DD-PBE0 on HSE06 geometries predicts that a B_Al-N_i pair in w-aluminium nitride (charge +1, spin 1, about Cs symmetry, nucleus: N with 1 N at 1.27 Å, 1 B at 1.62 Å and 1 Al at 2.02 Å, part of the defect and with the most spin) (remark: the ground state is unsure; the sign means little, as η is near 1) has a ¹⁴N quadrupole coupling constant e²qQ/h of 0.89 MHz.